Computed values

Crystal; Case; Method; Remark; Oxygen-17 quadrupolar coupling C_Q [MHz]
glassy InGaZnO4; "O atom (bonded to 1 In, 2 Ga and 1 Zn; 3.46 Å from the defect) at interstitial H (charge +1; as a hydroxyl; nearest metals Ga at 2.6 Å, In at 2.6 Å, Zn at 2.6 Å, Zn at 2.9 Å and Ga at 3.2 Å)"; LAK on r²SCAN geometries; "such values missed their lab check; a learned potential made the glass; includes a lasting rearrangement of the glass; the sign means little, as η is near 1"; -2.91